Calculated properties

Compound, Symmetry, Theory, Result
"gallium-doped silicon with a dopant concentration of 10^19.91 cm⁻³, grown at 760 °C under a hydrogen partial pressure of 10^−1 bar and subsequently annealed at 300 °C", -, our DFT code (r²SCAN), base-10 logarithm of the hole concentration per cm³ 19.91; acceptor energy level 0.0398 eV; log₁₀(solubility/cm⁻³) 19.81; chemical potential excess over saturation 0.0406 eV
Li2PbZn3Cl12, P2_1/c, rev-vdW-DF2, formation enthalpy -1.29 eV/atom
La2Rh3Bi, R-3m, r²SCAN+rVV10, ρ 10.60 g cm⁻³; formation energy with respect to competing phases 127 meV per atom; cohesion energy 5.42 eV/atom; D(E_F) 0.70 per eV per atom
threefold F beside Ge in ZrO2 at Δμ(O) = −3 eV, -, "VASP (HSE06 single points, Freysoldt)", thermodynamic trap depth for the first electron 1.52 eV; first-electron lattice relaxation energy E_rel 1.68 eV; optical trap depth of the first electron 3.20 eV; E_B 0.137 eV